Simulation summary

We ran r2SCAN+rVV10 on rescaled r2SCAN geometries on the point defect S_i in TiSi2 in Fddd (ground-state site, S source: H2S, by-product: H2) (remark: not checked against measurements; the lowest interstitial has a host atom off its site, which may take a high barrier to reach) and found that its solution energy (without zero-point energy) is 2.30 eV and its solution energy (with zero-point energy from r2SCAN) is 2.20 eV.
We ran PBEsol on r2SCAN geometries on the point defect Au_Ni in Ni2Al3 in P-3m1 (remark: not checked against measurements) and found that its solution energy (against bulk Au and bulk Ni) is 0.68 eV.
We ran r2SCAN on the point defect Au_Nb in NbC in Fm-3m (remark: not checked against measurements) and found that its solution energy (against bulk Au and bulk Nb) is 6.82 eV.
When the point defect Na_Nb in Nb4N3 in I4/mmm (lowest-energy inequivalent site, rich limits bounded by the elemental phases or spontaneous vacancy formation, competing compounds not considered) is calculated with r2SCAN (remark: not checked against measurements), the solution energy (Nb-rich, Na from bulk Na) is 1.19 eV and the solution energy (N-rich, Na from bulk Na) is -0.44 eV.
We ran RPBE on r2SCAN geometries on the point defect Zn_Ir in IrO2 in P4_2/mnm (remark: not checked against measurements) and found that its solution energy (against bulk Zn and bulk Ir) is -1.20 eV.
We ran r2SCAN on the point defect Ti_Ta in Ta4N5 in I4/m (element-rich limits at μ_i = μ_i(pure element) or where a vacancy formation energy reaches zero, other compounds neglected) (remark: not checked against measurements) and found that its solution energy (Ta-rich, Ti from bulk Ti) is -1.54 eV and its solution energy (N-rich, Ti from bulk Ti) is -3.50 eV.
We ran PBE0-D3(BJ) on r2SCAN+rVV10 geometries on one triplet O2 molecule in amorphous TiO2 (at one cell's lowest site, centred 1.99 Å from the nearest atom of the undisturbed glass, closest contact O to O 2.39 Å) (remark: not checked against measurements; a learned potential made the glass; the search can miss sites where the gas takes an electron or reacts) and found that its solution energy (from the free gas, negative if bound) is 1.02 eV.
We ran r2SCAN on Cr on Ta's site in Ta4N3 in I4/mmm (vacancy-ordered rock-salt structure, the lowest of the inequivalent sites) (remark: not checked against measurements; the ideal crystal is unstable in this method) and found that its solution energy (against bulk Cr and bulk Ta) is 0.95 eV.
We ran PBEsol on rescaled r2SCAN geometries on chlorine trapped by the titanium vacancy in Ti2AlC in P6_3/mmc (Cl coordinated by 3 Ti, one Al displaced from its lattice site onto the Ti sublattice, vacancy formation energy included, Cl from HCl releasing H2, elemental Ti reference) (remark: not checked against measurements) and found that its solution energy (without zero-point energy) is 2.44 eV and its solution energy (with zero-point energy from r2SCAN) is 2.43 eV.
We ran PBEsol on r2SCAN geometries on the point defect Cr_Ti in TiAlN2 in I4_1/amd (chemically ordered alloy) (remark: not checked against measurements) and found that its solution energy (against bulk Cr and bulk Ti) is 2.39 eV.
When oxygen trapped by the titanium vacancy in Ti2AlN in P6_3/mmc (O coordinated by 3 Al and 1 Ti, vacancy formation energy included, O referenced to O2 gas and removed Ti to elemental Ti) is calculated with PBEsol on rescaled r2SCAN geometries (remark: not checked against measurements), the solution energy (without zero-point energy) is 0.07 eV and the solution energy (with zero-point energy from r2SCAN) is 0.11 eV.
We ran RPBE on r2SCAN geometries on the point defect Si_C in HfC in Fm-3m (element-rich limits at μ_i = μ_i(pure element) or where a vacancy formation energy reaches zero, other compounds neglected) (remark: not checked against measurements) and found that its solution energy (Hf-rich, Si from bulk Si) is 1.94 eV and its solution energy (C-rich, Si from bulk Si) is 3.06 eV.
We ran r2SCAN on Be on Zr's site in ZrB2 in P6/mmm (remark: not checked against measurements; may not be converged with the cell's size) and found that its solution energy (against bulk Be and bulk Zr) is 4.50 eV.
We ran optB86b-vdW on r2SCAN geometries on the point defect W_i in NbB2 in P6/mmm (remark: not checked against measurements; it pushes an atom of B off its site) and found that its solution energy (against bulk W) is 10.22 eV.
When fluorine trapped by the oxygen vacancy in RuO2 in P4_2/mnm (F with 3 Ru and 1 O neighbors, incl. vacancy formation, μ_F from HF with H2 released, μ_O from pure O) is calculated with r2SCAN (remark: not checked against measurements; run without spin, though r2SCAN would give the crystal moments), the solution energy (without zero-point energy) is 2.07 eV and the solution energy (with zero-point energy) is 2.02 eV.
We ran r2SCAN+rVV10 on one Kr atom in amorphous organosilicate dielectric (SiCOH) containing one -CH3 group per silicon atom (simulated as Si22C22O33H66) (most stable location in one simulation box, center-to-nearest-atom distance in undisturbed glass: 2.09 Å, shortest contact: Kr···H 2.81 Å) (remark: not checked against measurements; the glass is a bond-switching model) and found that its solution energy (from the free gas, negative if bound) is -0.16 eV and its zero-point correction to the solution energy is 0.01 eV.